compound  symmetry  system  expt.  method  remark  result
tetragonal Al1 Ba1 Pd1 Si2(100)  I$\bar{4}$m2, #119  slab thickness = 6.4 Å  -  v2-sregTM  -  work function 3.65 eV
CuMgP  No. 186  (10$\bar{1}$0) face, slab thickness = 13.7 Å  -  HSE  doubtful: the run may have ended in a false, metastable or unconverged electronic or spin state  calculated band gap 0.00 eV
Zn$_2$CdMgSe$_4$  No. 156  In-on-Zn substitution (InZn) (site 1 of 2), 1 out of 8  -  r²SCAN  doubtful: the moment doesn't fit the electron count, so bands are partly filled on this k-mesh  net spin moment of the cell 0.667 μB; largest spin moment on one atom 0.168 μB
Y2FeC2  C2/m  (001) surface, 11.3 Å film  -  r²SCAN  -  work function 2.26 eV
Zn$_9$Pt$_2$Y$_3$  No. 12  neutral Zn-site vacancy (VZn) (8-fold site), 28-atom supercell, referenced to the pure elements  -  HSE  doubtful: it includes the strain energy of another functional's geometry  formation energy 1.23 eV
lithium superoxide  No. 14  neutral O-site vacancy (VO) (3-fold site), O-rich case, periodic cell with 24 atoms  -  r²SCAN  doubtful: it includes the strain energy of another functional's geometry  formation energy 0.51 eV
CdSr$_2$As$_2$  No. 36  neutral Cd-site vacancy (VCd), 30-atom supercell, referenced to the pure elements  -  GGA-PBEsol  -  formation energy 2.26 eV
bismuth sulfide  No. 167  -  Bi2S3 (bismuthinite, Pnma): formation enthalpy -34.2 kcal/mol  PBEsol+D3(BJ)  doubtful: it includes the strain energy of another functional's geometry  formation energy -0.43 eV/atom
NbTi$_5$  No. 10  -  -  r²SCAN  -  density of states within about 0.4 eV of the Fermi level 1.435 states/eV per atom; shear modulus (Hill average) 24.67 GPa; Young's modulus (Hill average) 69.36 GPa; Poisson's ratio (Hill average) 0.406; longitudinal speed of sound in a polycrystal 5.427 km/s; transverse speed of sound in a polycrystal 2.164 km/s
GaNi$_2$Sc$_4$Ge$_4$  No. 12  (110) face, slab thickness = 7.6 Å  -  HSE  doubtful: it includes the strain energy of another functional's geometry  surface energy 1.81 J/m2
Pb$_2$SrTe$_3$  No. 12  -  -  MACE-MPA-0 (machine-learned potential)  -  volume 36.5 Å³/atom
KRhSe2  R-3m  (11-20) surface, 9.6 Å film  -  revTPSS  -  electron affinity 3.41 eV